We ran r2SCAN on ScIrH3 (P4/mbm) and found that its net magnetic moment μ is 0.0 μB per atom.
When tetragonal NaZnAs (P4/nmm) is calculated with r2SCAN, the shear modulus of elasticity is 25 GPa and the Young's modulus (Y) is 64 GPa.
We ran r2SCAN on Sr3SnOS4 (Pca21) and found that its net magnetic moment μ is 0.0 μB per atom.
When Ca4P2Se (Pbam) is calculated with r2SCAN, the volume per atom is 27 Å3/atom.
When monoclinic SrIrO₄ (P2₁/c) is calculated with r2SCAN, the volume per atom is 15 Å3/atom.
When monoclinic Bi₂NiHfO₆ (P2₁/m) is calculated with r2SCAN+U+rVV10, the mass density is 9.76 g/cm³ and the formation energy with respect to competing phases is 64 meV per atom.
We ran linear response in PBEsol on Co2Ti4N3 (P4/mmm) and found that its λ is 0.50.
We ran r2SCAN+rVV10 on the orthorhombic MgSb₂S₄(120) surface (Pbam) and found that its surface energy γ is 0.2 J/m².
We ran r2SCAN+rVV10 on RuPoBr6 (P-1) and found that its largest atom-resolved magnetic moment is 1.16 μB, its net magnetization is 0.00 T and its energy of the lowest non-ferromagnetic order relative to the ferromagnetic state is -5 meV per magnetic atom.
When orthorhombic RbZnAlF₆ (Imma) is calculated with r2SCAN, the E_form is -3.3 eV/atom.
When Zn2Sb2S5 (P63/mmc) is calculated with r2SCAN+rVV10, the mass density is 4.36 g/cm³, the formation energy with respect to competing phases is 135 meV per atom and the cohesion energy is 3.18 eV/atom.
When triclinic PtSiO₄ (P-1) is calculated with r2SCAN, the mass density is 5.98 g/cm³, the formation energy with respect to competing phases is 46 meV per atom and the cohesion energy is 5.40 eV/atom.